DFT results

## antipolar orthorhombic Pbca Hf0.5Zr0.5O2 with cation fractions of 6.25% lanthanum and 6.25% phosphorus, stress-free, one quasi-random Hf14Zr14La2P2O64 cell
r2SCAN+rVV10 results
P effective coordination number: 4.0
average first-shell bond length of P: 1.555 Å
O effective coordination number: 3.0
average first-shell bond length of O: 2.064 Å